Formula	Space group	Functional	Average interband contribution to Im(ε) in the 800–2500 nm range
YPdSn$_{2}$	P4/nmm, #129	r²SCAN	17